r2SCAN+rVV10 predicts that the (110) face of monoclinic SrLaI4 (C2/c) (terminated by SrI over I) has a surface energy of 0.30 J m⁻². DFT (r2SCAN) predicts that the (110) face of tetragonal Cu2InAlSe4 (I-4) (terminated by CuInSe2 over Se, from the bulk band edges) has an electron affinity of 4.47 eV. r2SCAN+rVV10 gives the (011) face of orthorhombic Cs3AsSe4 (Pnma) (terminated by Se over Cs) an energy of occupied surface states above the valence band maximum of 0.20 eV and a direction-averaged surface stress (tensile positive) of -0.1 N/m. DFT (r2SCAN) gives the (11-20) face of rhombohedral LaCr6S8 (R-3) (terminated by S over CrS) a direction-averaged surface stress (tensile positive) of 0.9 N/m.